## zirconium cobalt phosphide (ZrCoP) in Pnma, orthorhombic
r²SCAN results
transmittance of daylight through a film 200 nm thick: 0.00 %
plasmonic quality −ε1/ε2 at 555 nm: 0.00
reflectance at 555 nm: 50 %
contrast of the reflectance between polarisations at 555 nm: 16 points